r2SCAN+rVV10 gives lithium thallium lead chloride (LiTlPbCl4) [P2_1/m] a mean Bader charge on lithium atoms of 0.89 e, a mean Bader charge on thallium atoms of 0.78 e, a mean Bader charge on lead atoms of 1.34 e and a mean Bader charge on chlorine atoms of -0.75 e.
r2SCAN gives Ba5Au2Zn5 [C2/m] a mean Bader charge on barium atoms of 1.14 e, a mean Bader charge on gold atoms of -1.23 e and a mean Bader charge on zinc atoms of -0.65 e.
r2SCAN+rVV10 gives C14H10FNOS [P-1] a mean Bader charge on carbon atoms of 0.16 e, a mean Bader charge on hydrogen atoms of 0.07 e, a mean Bader charge on oxygen atoms of -1.16 e, a mean Bader charge on nitrogen atoms of -1.27 e, a mean Bader charge on sulfur atoms of 0.22 e and a mean Bader charge on fluorine atoms of -0.70 e.
r2SCAN predicts that Ti4In [Immm] has a mean Bader charge on titanium atoms of 0.32 e and a mean Bader charge on indium atoms of -1.28 e.